Calculated properties

formula & case & theory & remark & result \\
\hline
fcc Ir symmetric tilt Σ5 (210)/[001] GB with P solute & area per solute atom of 0.83 nm² & r2SCAN meta-GGA & only its sign was checked against measurements; the fracture surfaces are metastable & Rice-Wang ΔW_sep per solute, most favorable free-surface site on either side of the fracture (< 0 embrittling) -1.97 eV; ΔW_sep per unit area with the solute on its preferred fracture surface, at the most stable site -0.38 J/m² \\
magnesium impurity at the asymmetric Σ9 CSL boundary on (111)/(-1-15), tilted about [1-10], in fcc Cu & area per solute atom of 1.00 nm² & DFT (PBEsol) & only its sign in r2SCAN was checked against measurements & Rice-Wang ΔW_sep per solute, most favorable free-surface site on either side of the fracture (< 0 embrittling) -0.39 eV \\
Cl replacing Sc at the coincidence interface of Al3Sc(111) with O-terminated α-quartz SiO2(0001) & areal solute density 1/0.87 nm⁻², commensurate 3:4 surface cells, θ = 30°, ε(SiO2) = 1.7%, 1.7% & RPBE & the same calculation in r2SCAN missed its lab check; an idealized interface, with no sites tried inside the SiO2; the partner has distorted; a lower structure may exist; the conductor would break within itself first; the fracture surfaces are metastable; the bare oxygen-rich face may have a lower form & change in Griffith work of interfacial separation per solute atom (Rice-Wang, negative if embrittling), solute on the Al3Sc fracture surface -1.15 eV \\
W solute at the (11-22)[1-100] symmetrical tilt grain boundary in hcp Ru & area per solute atom of 0.95 nm² & r2SCAN meta-GGA & only its sign was checked against measurements; the host has moments that may be an artifact & Rice-Wang change in cleavage work per impurity atom (negative when embrittling), impurity left in place on cleavage 0.49 eV; solute-induced change in work of separation, without solute migration to a more stable surface site 0.08 J/m² \\
B on the Si sublattice at the coincidence-site interface of B20 CoSi(001) and O-terminated α-quartz SiO2(0001) & areal solute density 1/1.54 nm⁻², commensurate 8:7 surface cells, θ = 0°, ε(SiO2) = 2.9%, 1.8% & r2SCAN meta-GGA & this method missed its lab check; an idealized interface, with no sites tried inside the SiO2; the partner has distorted; the host has moments that may be an artifact; the interface was relaxed in a higher electronic state; the conductor would break within itself first; the fracture surfaces are metastable; the bare oxygen-rich face may have a lower form & change in Griffith work of interfacial separation per solute atom (Rice-Wang, negative if embrittling), solute on the CoSi fracture surface -0.19 eV; change in work of separation per unit area, solute on the CoSi fracture surface -0.02 J/m² \\
C interstitial at the Σ5 (310)[001] symmetric tilt grain boundary in CsCl-type NiAl & area per solute atom of 0.78 nm² & DFT (PBEsol) & not checked against measurements & Rice-Wang ΔW_sep per solute, most favorable free-surface site on either side of the fracture (< 0 embrittling) -0.41 eV \\
interstitial O segregated to the Al3Sc(111)/WC-structured TaN(0001) interface with N termination of the TaN & areal solute density 1/0.87 nm⁻², commensurate 1:4 surface cells, θ = 0°, ε(TaN) = -1.6%, -1.6% & DFT (PBEsol) & the same calculation in r2SCAN missed its lab check; an idealized interface, with no sites tried inside the TaN; the fracture surfaces are metastable; the conductor would break within itself first & change in Griffith work of interfacial separation per solute atom (Rice-Wang, negative if embrittling), solute on the TaN fracture surface 0.89 eV \\
Si on the Ni site at the coincidence interface between NiAl(110) and Ta-terminated TaN(0001) in the WC structure & areal solute density 1/1.51 nm⁻², commensurate 13:20 surface cells, θ = 16.1°, ε(TaN) = 1.5%, -0.6% & DFT (PBEsol) & the same calculation in r2SCAN missed its lab check; an idealized interface, with no sites tried inside the TaN; the conductor would break within itself first & change in Griffith work of interfacial separation per solute atom (Rice-Wang, negative if embrittling), solute on the NiAl fracture surface 0.04 eV \\
B substituting for Si at the coincidence interface of tetragonal WSi2(110) with Si-terminated 3C-SiC(111) & areal solute density 1/0.71 nm⁻², commensurate 4:9 surface cells, θ = 0.2°, ε(SiC) = -1.7%, -2.5% & r2SCAN meta-GGA & this method missed its lab check; an idealized interface, with no sites tried inside the SiC; includes a transfer of charge that parted faces wouldn't have & change in Griffith work of interfacial separation per solute atom (Rice-Wang, negative if embrittling), solute on the SiC fracture surface 0.57 eV; change in work of separation per unit area, solute on the SiC fracture surface 0.13 J/m² \\
Ti_Sc substitutional defect in the Σ11(113)[1-10] STGB of AuCu3-type Al3Sc & area per solute atom of 1.11 nm² & DFT (PBEsol) & not checked against measurements & Rice-Wang ΔW_sep per solute, most favorable free-surface site on either side of the fracture (< 0 embrittling) 0.05 eV \\
C at the Rh(111)/N-terminated wurtzite AlN(000-1) coincidence interface & areal solute density 1/0.75 nm⁻², commensurate 4:3 surface cells, θ = 30°, ε(AlN) = -0.1%, -0.1% & RPBE & the same calculation in r2SCAN missed its lab check; an idealized interface, with no sites tried inside the AlN; includes a transfer of charge that parted faces wouldn't have & change in Griffith work of interfacial separation per solute atom (Rice-Wang, negative if embrittling), solute on the AlN fracture surface -1.79 eV \\
sulfur substituted for silicon at the Σ11 (113)[1-10] symmetrical tilt grain boundary in fluorite-structured CoSi2 & area per solute atom of 0.94 nm² & DFT (PBEsol) & not checked against measurements; the fracture surfaces are metastable & Rice-Wang ΔW_sep per solute, most favorable free-surface site on either side of the fracture (< 0 embrittling) -1.65 eV \\
Ti substituting for Al at the Σ3 (112)[1-10] symmetric tilt grain boundary in IrAl with the CsCl structure & area per solute atom of 0.88 nm² & RPBE & not checked against measurements & Rice-Wang change in cleavage work per impurity atom (negative when embrittling), impurity left in place on cleavage 0.35 eV \\
As substituting for Si at the coincidence interface of C54 TiSi2(001) with Ti-terminated TiN(111) & area per solute 1.38 nm², commensurate at 7:19 surface cells, twist angle of 4.2°, in-plane strains of -3.1% and -3.6% in TiN, lattice axes labelled a < b < c & RPBE & the same calculation in r2SCAN missed its lab check; an idealized interface, with no sites tried inside the TiN; the host has moments that may be an artifact; the interface was relaxed in a higher electronic state; the conductor would break within itself first & change in Griffith work of interfacial separation per solute atom (Rice-Wang, negative if embrittling), solute on the TiN fracture surface -1.26 eV \\
Ge-doped Σ5 (210)[001] symmetric tilt grain boundary of bcc Mo & area per solute atom of 0.89 nm² & DFT (PBEsol) & only its sign in r2SCAN was checked against measurements & Rice-Wang change in cleavage work per impurity atom (negative when embrittling), impurity left in place on cleavage -1.23 eV \\
Si substituting for Al at the coincidence interface of RhAl(110) with O-terminated α-quartz SiO2(0001) & one solute atom per 1.25 nm², matched at 10:6 surface cells, rotated by 0°, SiO2 strained by 0.9% and -1.1% & DFT (PBEsol) & the same calculation in r2SCAN missed its lab check; an idealized interface, with no sites tried inside the SiO2; the partner has distorted; the conductor would break within itself first; the fracture surfaces are metastable; the bare oxygen-rich face may have a lower form & change in Griffith work of interfacial separation per solute atom (Rice-Wang, negative if embrittling), solute on the RhAl fracture surface -1.19 eV \\